Calculations on the reaction O-H* + SiH3(NSi2H6) → O-SiH2(NSi2H6)* + H2 (first ligand exchange) on α-cristobalite SiO₂(101) surface with 4.9 single silanol groups/nm² (cell area 1.63 nm²) with r2SCAN+rVV10 yield a H-H distance at the transition state (a bond that the reaction forms) of 1.27 Å, a TS bond length of the new Si-O bond of 1.85 Å, a TS bond length of the scissile O-H bond of 1.07 Å, a TS bond length of the scissile Si-H bond of 1.78 Å and a transition-state ν_imag (lower bound) of 764 cm-1.
Calculations on the reaction H* + H* → H2(g) (recombinative desorption) at two bonded surface atoms (Ga-H and N-H) on otherwise clean GaN(10-10), with one In atom in the nearest like top site that isn't bonded to the site (1.32 nm² supercell) with r2SCAN+rVV10 yield a TS distance between the two H atoms that become bonded of 0.94 Å, a TS bond length of the Ga–H bond that is cleaved of 1.90 Å, a TS bond length of the N–H bond that is cleaved of 1.55 Å and a lower bound on the magnitude of the imaginary frequency at the transition state of 1195 cm-1.
Calculations on the reaction H* + H* → H2(g) (recombinative desorption) at the two atoms of one dimer (Si-H and Si-H) on H-terminated Si(001)-(2×1) with a nearby top-layer P atom (one atom, nearest equivalent site not bonded to the reaction site) (bare P (no H), cell area 2.36 nm²) with r2SCAN+rVV10 yield a TS distance between the two H atoms that become bonded of 0.96 Å, a TS bond length of the shorter of the two Si–H bonds that are cleaved of 1.69 Å, a R(Si-H) in the transition-state geometry, longer of the two bonds broken of 2.13 Å and a lower bound on the magnitude of the imaginary frequency at the transition state of 826 cm-1.
With r2SCAN+rVV10, we obtain for the reaction N-H* + SiH3(NSi2H6) → N-SiH2(NSi2H6)* + H2 (first ligand exchange) on β-Si₃N₄(0001) surface with 6.0 NH₂/nm² and 6.0 NH/nm² (1.50 nm² supercell) a TS distance between the two H atoms that become bonded of 1.17 Å, a d(Si–N) at the TS (bond formed) of 1.79 Å, a TS bond length of the N–H bond that is cleaved of 1.20 Å, a TS bond length of the Si–H bond that is cleaved of 2.64 Å and a lower bound on the magnitude of the imaginary frequency at the transition state of 885 cm-1.
With r2SCAN+rVV10, we obtain for the reaction H* + H* → H2(g) (recombinative desorption) at the two atoms of one dimer (Si-H and Si-H) on Si(001)-2x1:H containing one C atom in the subsurface position right below the reaction site (2.36 nm² supercell) a TS distance between the two H atoms that become bonded of 0.95 Å, a TS bond length of the shorter of the two Si–H bonds that are cleaved of 1.70 Å, a R(Si-H) in the transition-state geometry, longer of the two bonds broken of 2.11 Å and a lower bound on the magnitude of the imaginary frequency at the transition state of 796 cm-1.
Calculations on the reaction GeH4(g) + H* → GeH3* + H2(g) (exchange with a surface group; the molecule's H atom bonds to the surface group's H atom, and the rest of the molecule stays on the surface) at a surface Ga atom on H-precovered GaN(0001) (3/4 ML H, 1.05 nm² supercell) with r2SCAN+rVV10 yield a TS distance between the two H atoms that become bonded of 0.79 Å, a TS bond length of the Ge–H bond that is cleaved of 2.49 Å, a TS bond length of the Ga–H bond that is cleaved of 2.06 Å and a lower bound on the magnitude of the imaginary frequency at the transition state of 208 cm-1.
With r2SCAN+rVV10, we obtain for the reaction H2 → H* + H* on bare Co(0001) surface (surface cell area 0.84 nm²) a H-H distance at the transition state, for a bond that the reaction breaks of 1.14 Å, a lower bound on the magnitude of the imaginary vibrational frequency at the transition state of 875 cm-1 and a ΔE_ZPE of the transition state with respect to the isolated reactants of -0.01 eV.
With r2SCAN+rVV10, we obtain for the reaction H* + H* → H2(g) (recombinative desorption) at neighbouring atoms of two dimers in one row (Ge-H and Si-H) on otherwise bare Ge(001)-(2×1) (2.56 nm² supercell) a TS distance between the two H atoms that become bonded of 0.96 Å, a TS bond length of the Ge–H bond that is cleaved of 1.91 Å, a TS bond length of the Si–H bond that is cleaved of 1.89 Å and a lower bound on the magnitude of the imaginary frequency at the transition state of 536 cm-1.
Calculations on the reaction H* + H* → H2(g) (recombinative desorption) at neighbouring atoms of two dimers in one row (Si-H and Si-H) on Si(001)-2x1:H containing one Sb atom in the subsurface position right below the reaction site (2.36 nm² supercell) with r2SCAN+rVV10 (remark: its electronic state is in doubt) yield a TS distance between the two H atoms that become bonded of 0.92 Å, a TS bond length of the shorter of the two Si–H bonds that are cleaved of 1.86 Å, a R(Si-H) in the transition-state geometry, longer of the two bonds broken of 1.87 Å and a lower bound on the magnitude of the imaginary frequency at the transition state of 449 cm-1.
With r2SCAN+rVV10, we obtain for the reaction H(g) + H* → H2(g) (abstraction by a radical) at a surface C atom on H-covered diamond(001)-2×1 (1.01 nm² supercell) a TS distance between the two H atoms that become bonded of 0.90 Å, a TS bond length of the C–H bond that is cleaved of 1.41 Å and a lower bound on the magnitude of the imaginary frequency at the transition state of 911 cm-1.
With r2SCAN+rVV10, we obtain for the reaction N-H* + Si2H6 → N-SiH2(SiH3)* + H2 on amorphous Si₂N₂O surface model with NH₂, OH and NH groups at respective areal densities of 1.7, 3.4 and 3.4 nm⁻² (surface cell area 1.18 nm²) (remark: one patch of a glass that a learned potential made; the slab has a lower form) a H-H separation at the saddle point (bond formed in the reaction) of 1.68 Å, a dTS(Si–N) of the bond formed in the reaction of 1.86 Å, a dTS(N–H) of the bond cleaved in the reaction of 1.05 Å, a dTS(Si–H) of the bond cleaved in the reaction of 2.34 Å and a lower bound on the magnitude of the imaginary vibrational frequency at the transition state of 244 cm-1.
Calculations on the reaction GeH3* → GeH* + H2(g) (elimination from an adsorbed fragment; the group's H leaves with one of its own H atoms) at the two atoms of one dimer (Si-GeH3 and Si-H) on otherwise H-terminated Si(001)-(2×1) (2.36 nm² supercell) with r2SCAN+rVV10 (remark: the surface rearranged as it relaxed) yield a TS distance between the two H atoms that become bonded of 1.16 Å, a TS bond length of the shorter of the two Ge–H bonds that are cleaved of 1.66 Å, a R(Ge-H) in the transition-state geometry, longer of the two bonds broken of 1.75 Å and a lower bound on the magnitude of the imaginary frequency at the transition state of 995 cm-1.
Calculations on the reaction H* + H* → H2(g) (recombinative desorption) with one atom from each of two neighbouring top atoms that aren't dimerised (GeH-H and SnH-H) on Ge(001)-(2×1):H (2.56 nm² supercell) with r2SCAN+rVV10 yield a TS distance between the two H atoms that become bonded of 0.78 Å, a TS bond length of the Ge–H bond that is cleaved of 2.53 Å, a TS bond length of the Sn–H bond that is cleaved of 2.29 Å and a lower bound on the magnitude of the imaginary frequency at the transition state of 378 cm-1.
Calculations on the reaction H2 → H* + H* on clean NiSi(010) (Pnma setting, b the shortest axis) (surface cell area 1.13 nm²) with r2SCAN+rVV10 (remark: the slab has a lower form) yield a H-H distance at the transition state, for a bond that the reaction breaks of 1.44 Å, a lower bound on the magnitude of the imaginary vibrational frequency at the transition state of 789 cm-1 and a ΔE_ZPE of the transition state with respect to the isolated reactants of 0.03 eV.
Calculations on the reaction H* + H* → H2(g) (recombinative desorption) at neighbouring atoms of two dimers in one row (Si-H and Si-H) on H-covered Si(001) with 2×1 reconstruction, in which the first atom is dimerized with one Ga atom (bare Ga (no H), cell area 2.36 nm²) with r2SCAN+rVV10 yield a TS distance between the two H atoms that become bonded of 0.80 Å, a TS bond length of the shorter of the two Si–H bonds that are cleaved of 2.30 Å, a R(Si-H) in the transition-state geometry, longer of the two bonds broken of 2.34 Å and a lower bound on the magnitude of the imaginary frequency at the transition state of 244 cm-1.
With r2SCAN+rVV10, we obtain for the reaction H* + H* → H2(g) (recombinative desorption) at the two atoms of one dimer (Si-H and Si-H) on Si₀.₂₅Ge₀.₇₅(001) 2×1 surface under H coverage (2.51 nm² supercell) (remark: one random arrangement of the alloy) a TS distance between the two H atoms that become bonded of 0.96 Å, a TS bond length of the shorter of the two Si–H bonds that are cleaved of 1.69 Å, a R(Si-H) in the transition-state geometry, longer of the two bonds broken of 2.10 Å and a lower bound on the magnitude of the imaginary frequency at the transition state of 817 cm-1.
Calculations on the reaction SiH4(g) + H* → SiH3* + H2(g) (exchange with a surface group; the molecule's H atom bonds to the surface group's H atom, and the rest of the molecule stays on the surface) at a surface N adatom on 2×2-reconstructed AlN(0001) surface with N adatoms and H coverage (1.00 nm² supercell) with r2SCAN+rVV10 yield a TS distance between the two H atoms that become bonded of 0.80 Å, a TS bond length of the Si–H bond that is cleaved of 2.27 Å, a TS bond length of the N–H bond that is cleaved of 1.88 Å and a lower bound on the magnitude of the imaginary frequency at the transition state of 362 cm-1.
With r2SCAN+rVV10, we obtain for the reaction H2 → H* + H* on bare Ru(0001) surface (surface cell area 1.01 nm²) a H-H distance at the transition state, for a bond that the reaction breaks of 1.17 Å, a lower bound on the magnitude of the imaginary vibrational frequency at the transition state of 720 cm-1 and a ΔE_ZPE of the transition state with respect to the isolated reactants of 0.01 eV.
Calculations on the reaction NH2* + H* → NH* + H2(g) (elimination from an adsorbed fragment; the group's H leaves with the other site's H) at two neighbouring top atoms (In-NH2 and In-H) on otherwise H-terminated InN(0001) (3/4 ML H, 1.30 nm² supercell) with r2SCAN+rVV10 (remark: the surface rearranged as it relaxed) yield a TS distance between the two H atoms that become bonded of 0.83 Å, a TS bond length of the N–H bond that is cleaved of 1.79 Å, a TS bond length of the In–H bond that is cleaved of 2.15 Å and a lower bound on the magnitude of the imaginary frequency at the transition state of 541 cm-1.
With r2SCAN+rVV10, we obtain for the reaction H* + H* → H2(g) (recombinative desorption) at the two atoms of one dimer (Si-H and Si-H) on Si₀.₇₅Ge₀.₂₅(001) 2×1 surface under H coverage (2.41 nm² supercell) (remark: one random arrangement of the alloy) a TS distance between the two H atoms that become bonded of 0.96 Å, a TS bond length of the shorter of the two Si–H bonds that are cleaved of 1.69 Å, a R(Si-H) in the transition-state geometry, longer of the two bonds broken of 2.12 Å and a lower bound on the magnitude of the imaginary frequency at the transition state of 845 cm-1.
Calculations on the reaction H* + H* → H2(g) (recombinative desorption) at neighbouring atoms of two dimers in one row (Si-H and Si-H) on otherwise clean Si(001) 2×1 surface with one As atom in the nearest equivalent outermost-layer site not bonded to the site (2.36 nm² supercell) with r2SCAN+rVV10 (remark: a bare dimer is flat rather than buckled in some state) yield a TS distance between the two H atoms that become bonded of 0.82 Å, a TS bond length of the shorter of the two Si–H bonds that are cleaved of 2.19 Å, a R(Si-H) in the transition-state geometry, longer of the two bonds broken of 2.20 Å and a lower bound on the magnitude of the imaginary frequency at the transition state of 355 cm-1.
Calculations on the reaction SiH4(g) + H* → SiH3* + H2(g) (exchange with a surface group; the molecule's H atom bonds to the surface group's H atom, and the rest of the molecule stays on the surface) at a surface P atom on H-covered InP(001)-2×2 (one H on each dimer, 1.39 nm² cell) with r2SCAN+rVV10 yield a TS distance between the two H atoms that become bonded of 0.92 Å, a TS bond length of the Si–H bond that is cleaved of 1.84 Å, a TS bond length of the P–H bond that is cleaved of 1.86 Å and a lower bound on the magnitude of the imaginary frequency at the transition state of 503 cm-1.
With r2SCAN+rVV10, we obtain for the reaction H* + H* → H2(g) (recombinative desorption) at two top atoms that surface each other across a trough (Ge-H and Sn-H) on H-covered Ge(110) (1.36 nm² cell) a TS distance between the two H atoms that become bonded of 0.77 Å, a TS bond length of the Ge–H bond that is cleaved of 2.30 Å, a TS bond length of the Sn–H bond that is cleaved of 2.75 Å and a lower bound on the magnitude of the imaginary frequency at the transition state of 170 cm-1.
Calculations on the reaction O-H* + GeH4 → O-GeH3* + H2 on amorphous Al2O3 with 7.2 OH per nm² (1.11 nm² cell) with r2SCAN+rVV10 (remark: one patch of a glass that a learned potential made; other bonds change too; the slab has a lower form) yield a H-H separation at the saddle point (bond formed in the reaction) of 1.17 Å, a dTS(Ge–O) of the bond formed in the reaction of 1.96 Å, a dTS(O–H) of the bond cleaved in the reaction of 1.10 Å, a dTS(Ge–H) of the bond cleaved in the reaction of 1.74 Å, a lower bound on the magnitude of the imaginary vibrational frequency at the transition state of 368 cm-1 and a ΔE_ZPE of the transition state with respect to the isolated reactants of 0.00 eV.